Simulation summary

intermetallic ZrTaCoNi3 (R3m) by r²SCAN => E_mix (ref. ZrTaCo4 and ZrTaNi4, both F-43m) 5.097 meV/atom